DFT results

With PBEsol, we obtain for LuNi2B2Ge in I4/mmm an enthalpy of formation of -0.15 eV per atom.
Calculations on CsLiPb₂Cl₆ in P4/mmm, No. 123 (at p = 6 GPa) with PBE yield an electron band mass of 0.39 m_e.
With PBE, we obtain for La₄PdCoO₈ in C2/m, No. 12 an enthalpy of formation of -2.47 eV per atom.
With PBEsol, we obtain for a sheet of ScTeCl (+1% uniaxial strain along a shortest lattice vector) an ionization potential (IP) of 6.95 eV.